Simulation summary

r2SCAN meta-GGA gives N₄₀Si₈Ta₂₇WZn [R3m] a density of 11.81 g/cm³, an energy above competing phases of 59 meV/atom, a cohesive energy of 7.13 eV/atom and a states at Fermi level of 0.05 per eV per atom.
r2SCAN meta-GGA predicts that C₃Re₄Tc [P6̄m2] has a density of 16.46 g/cm³, an energy above competing phases of 28 meV/atom, a cohesive energy of 7.46 eV/atom and a states at Fermi level of 0.25 per eV per atom.
r2SCAN+rVV10 predicts that CaCl₂ [Pa3̄] has a density of 2.42 g/cm³, an energy above competing phases of 19 meV/atom and a cohesive energy of 4.39 eV/atom. In the lab, CaCl2 (Pnnm) shows a density of 2.15 g/cm³ (given as specific gravity) and a cohesive energy of 1217.4 kJ/mol (298 K, enthalpy of atomisation at 298.15 K).
r2SCAN meta-GGA gives HoPt3 [Pm-3m] a density of 18.40 g/cm³, an energy above competing phases of -108 meV/atom and a states at Fermi level of 0.72 per eV per atom.